DFT results

At the RPBE level, CdSbSnBr [Pmmn] (remark: doubtful: it includes the strain energy of another functional's geometry) shows a ΔE$_{f}$ of -0.2 eV/atom.
According to PET-OMAD-S (machine-learned potential), IrMoGe$_{2}$ [P2$_{1}$] has a ΔE$_{f}$ of -0.2 eV/atom.
According to GGA-PBEsol, Li2BaMgP2O8 [P-3m1] has a ΔE$_{f}$ of -2.7 eV/atom.
According to vdW-DF-cx, BiPt$_{2}$Y$_{2}$Sb [R3m] (remark: doubtful: it includes the strain energy of another functional's geometry) has a ΔE$_{f}$ of -1.1 eV/atom.